Formula	System	Method	Remark	Result
the reaction MoF5* → MoF4* + F* on Si-terminated tetragonal MoSi2(112) precovered with 19.4 Mo per nm²	1.24 nm² cell	RPBE//rev-vdW-DF2	the surface itself rearranges; the barrier may be far too high, as the top wasn't joined to the reactant; no saddle, as the path falls straight to the products; further bonds break past the saddle	energy of the proposed path's top relative to the gas-phase reactant -3.94 eV
formation of SiBr2N(CH3)2* and Br* from adsorbed SiBr3N(CH3)2 on (010)-oriented ScSi with Sc/Si surface termination (Miller indices for c < a < b)	-	r2SCAN+rVV10//rev-vdW-DF2	the same calculation in rev-vdW-DF2 missed its lab check; it probably has a faster way to split; no saddle, as the path falls straight to the products; a reactant or product has no intact minimum; further bonds break past the saddle	energy of the proposed path's top relative to the gas-phase reactant -1.43 eV
reaction Al(CH3CH(CH2)CH3)2(hfac)* → Al(CH3CH(CH2)CH3)(hfac)* + CH3CH(CH2)CH3* on Al/Cu-terminated θ-CuAl2(101)	hfac: hexafluoroacetylacetonate	rev-vdW-DF2	this method missed its lab check; the barrier may be far too high, as the top wasn't joined to the reactant; no saddle, as the path falls straight to the products; further bonds break past the saddle	energy of the proposed path's top relative to the gas-phase reactant -1.50 eV
reaction Si3H8* → SiH3SiH2* + SiH3* on Si-terminated tetragonal WSi2(112) precovered with 18.5 W per nm²	slab area 1.24 × 10⁻¹⁴ cm² per cell	RPBE//rev-vdW-DF2	the layer is metastable; no saddle, as the path falls straight to the products; a reactant or product has no intact minimum; further bonds break past the saddle	energy of the proposed path's top relative to the gas-phase reactant -5.35 eV
reaction Ni(CH2CHCH2)(Cp)* → Ni(Cp)* + CH2CHCH2* on Ni-terminated δ-Ni2Si(100) (axes b < a < c) precovered with 22.9 Ni per nm²	slab area 1.05 × 10⁻¹⁴ cm² per cell	optB88-vdW//rev-vdW-DF2	the same calculation in rev-vdW-DF2 missed its lab check on clean surfaces' barriers; the barrier may be too high, as the path starts above the reactants' lowest state; the program warned about an electronic state; no saddle was found on the path	energy of the proposed path's top relative to the gas-phase reactant -3.60 eV
the reaction Al(C2H5)3* → Al(C2H5)2* + C2H5* on Al-terminated Al3Ta(110) precovered with 17.9 Ta per nm²	1.4 nm² cell	rev-vdW-DF2	this method missed its lab check on clean surfaces' barriers; no saddle, as the path falls straight to the products; the top lies below the separated reactants or products	energy of the proposed path's top relative to the gas-phase reactant -3.45 eV
the reaction SiH2I2* → SiH2I* + I* on Si-terminated NbSi2(10-12) precovered with 16.9 Nb per nm²	1.53 nm² cell	rev-vdW-DF2	this method missed its lab check on clean surfaces' barriers; the layer has a lower arrangement that the search missed; the surface itself rearranges; the layer rearranges into a lower form than its reference; the layer is metastable; no saddle, as the path falls straight to the products; a reactant or product has no intact minimum; further bonds break past the saddle	energy of the proposed path's top relative to the gas-phase reactant -1.27 eV
the reaction SiH3CH3* → SiH2CH3* + H* on Si-terminated PtSi(011) (axes b < a < c) precovered with 17.7 Pt per nm²	1.58 nm² cell	rev-vdW-DF2	this method missed its lab check on clean surfaces' barriers; no saddle was found on the path	energy of the proposed path's top relative to the gas-phase reactant -0.40 eV; energy of the proposed path's top less that on the clean surface, both relative to the gas -0.44 eV
SiH3CH3(ads) → SiH2CH3(ads) + H(ads) on TaSi2(10-12) (Si termination, I precoverage 6.5 nm⁻²)	slab area 1.53 × 10⁻¹⁴ cm² per cell	optB88-vdW//rev-vdW-DF2	the same calculation in rev-vdW-DF2 missed its lab check on clean surfaces' barriers; the barrier may be far too high, as the path may not begin at the reactant's lowest pose; the surface itself rearranges; the layer rearranges into a higher form than its reference, and a lower one may exist; the search may have missed a lower arrangement of the layer; the barrier may be far too high, as the top wasn't joined to the reactant; getting through the layer probably has a higher barrier; no saddle, as the path falls straight to the products	energy of the proposed path's top relative to the gas-phase reactant 1.16 eV
Si2H6* → 2 SiH3* on Si-terminated NiSi2(111) with 5.2 CH2CHCH2/nm² preadsorbed	slab area 1.15 × 10⁻¹⁴ cm² per cell	optB88-vdW//rev-vdW-DF2	the same calculation in rev-vdW-DF2 missed its lab check on clean surfaces' barriers; the layer has a lower arrangement that the search missed; the surface itself rearranges; counts from the reactant's rearranged layer; the search may have missed a lower arrangement of the layer; no saddle, and the path may rise further	energy of the proposed path's top relative to the gas-phase reactant 2.32 eV
the reaction AlH(CH3)2* → AlH(CH3)* + CH3* on Al-terminated RuAl(100) precovered with 3.1 (Cp) per nm²	1.61 nm² cell	RPBE//rev-vdW-DF2	any barrier to entering the layer is left out; no saddle, and the path may rise further	energy of the proposed path's top relative to the gas-phase reactant 0.84 eV
reaction Sc(MeCp)3* → Sc(MeCp)2* + (MeCp)* on Al/Sc-terminated Al3Sc(111) precovered with 6.9 H per nm²	slab area 2.03 × 10⁻¹⁴ cm² per cell	RPBE//rev-vdW-DF2	the barrier may be too high, as the path starts above the reactants' lowest state; the surface itself rearranges; the search may have missed a lower arrangement of the layer; any barrier to entering the layer is left out; no saddle was found on the path	energy of the proposed path's top relative to the gas-phase reactant 0.83 eV